Simulation summary

| crystal | case | method | remark | result |
|---|---|---|---|---|
| Ru(Me-amd) adsorbed on Ru/Si-terminated CsCl-type RuSi(110) | Me-amd: N,N'-dimethylacetamidinate | optB88-vdW//rev-vdW-DF2 | the same calculation in rev-vdW-DF2 missed its lab check | formation energy w.r.t. Ru(s) + CH<sub>4</sub>(g) + NH<sub>3</sub>(g) + H<sub>2</sub>(g) 4.53 eV |
| AlH(CH<sub>3</sub>) on the Al/Ni-terminated (110) surface of NiAl at an initial CO coverage of 8.5 nm⁻² | supercell area of 0.94 nm² | r2SCAN+rVV10//rev-vdW-DF2 | the same calculation in rev-vdW-DF2 missed its lab check on clean surfaces; the layer rearranges into a higher form than its reference, and a lower one may exist | ΔE<sub>form</sub> with Al(s) and CH<sub>4</sub>(g) as reference states 0.22 eV |
| COH adsorbed on Ru(0001) precovered with 9.8 O per nm² | 1.02 nm² cell | rev-vdW-DF2 | this method missed its lab check on clean surfaces | ΔE<sub>form</sub> with CH<sub>4</sub>, H<sub>2</sub>O and H<sub>2</sub> gases as the energy reference 1.29 eV; coverage-induced change in adsorption energy from the clean surface (positive if weaker) 0.44 eV |
| an O vacancy holding two H in amorphous In-Ga-Zn oxide (In:Ga:Zn = 1:2:1) | mean over sites, Fermi level at the conduction band minimum, against ½O2 and ½H2 | HSE06 (relaxed in HSE06) | a learned potential made the glass; not checked against measurements | defect formation energy, q = +2 2.76 eV; defect formation energy, q = 0 3.74 eV |
| Al(CH3CH(CH2)CH3) adsorbed on Al-terminated Al3Ta(110) | - | RPBE//rev-vdW-DF2 | the same calculation in rev-vdW-DF2 missed its lab check | formation energy w.r.t. Al(s) + CH<sub>4</sub>(g) + H<sub>2</sub>(g) 3.42 eV |
| Mo adatom bearing a cyclic C(CH<sub>2</sub>)CHCHCHCHCH ligand on Mo(110) | - | r2SCAN+rVV10//rev-vdW-DF2 | the same calculation in rev-vdW-DF2 missed its lab check | formation energy w.r.t. Mo(s) + CH<sub>4</sub>(g) + H<sub>2</sub>(g) 6.11 eV |
| TiCpNCl adsorbed on N/Ti-terminated TiN(100) | - | optB88-vdW//rev-vdW-DF2 | the same calculation in rev-vdW-DF2 missed its lab check | formation energy relative to Ti(s), CH<sub>4</sub>(g), HCl(g), NH<sub>3</sub>(g) and H<sub>2</sub>(g) 1.36 eV |
| CCO adsorbed on Rh(111) already carrying 7.9 O adatoms per square nanometre | supercell area of 1.01 nm² | rev-vdW-DF2 | this method missed its lab check on clean surfaces; the layer rearranges into a higher form than its reference, and a lower one may exist; the search may have missed a lower arrangement of the layer | ΔE<sub>form</sub> with CH<sub>4</sub>, H<sub>2</sub>O and H<sub>2</sub> gases as the energy reference 3.90 eV; coverage-induced change in adsorption energy from the clean surface (positive if weaker) 1.11 eV |
| (O<sub>2</sub>)_i in a-InGaO (In:Ga = 2:1) | at a site beside a void where it rests at charge 0 as a triplet O2 molecule, with O bonded to Ga at 2.33 Å, and O bonded to In at 2.41 Å, Fermi level at the conduction band minimum, against O2 gas | DFT (r2SCAN) | a learned potential made the glass; not checked against measurements, and a related check on crystals missed; without dispersion; one site in one model | defect formation energy, q = 0 1.63 eV; defect formation energy, q = -1 0.74 eV |
| Cl on O's site in amorphous In-Zn oxide (In:Zn = 1:2) | mean over sites, Fermi level at the conduction band minimum, against ½Cl2 and ½O2 | DFT (r2SCAN) | a learned potential made the glass; not checked against measurements; some of its traps are shallow in r2SCAN, and may ionise in a larger cell | defect formation energy, q = -1 2.91 eV |
| CH<sub>3</sub>N(CH<sub>2</sub>)CH<sub>3</sub> adsorbed on the Ni(111) surface | - | rev-vdW-DF2 | this method missed its lab check | ΔE<sub>form</sub> with CH<sub>4</sub>, NH<sub>3</sub> and H<sub>2</sub> gases as the energy reference 2.00 eV |
| O interstitial defect in a low-density amorphous InGaZnO<sub>4</sub> network (5.53 g cm⁻³) | at a site where it rests at charge 0 as a peroxide ion, with O bonded to Zn at 2.00 Å, Ga at 2.05 Å, In at 2.38 Å, and O bonded to Zn at 1.97 Å, Zn at 2.11 Å, Fermi level at the conduction band minimum, against ½O2 | DD-PBE0 | a learned potential made the glass; not checked against measurements, and a related check on crystals missed; one site in one model; includes a lasting rearrangement of the glass | defect formation energy, q = -2 -2.10 eV |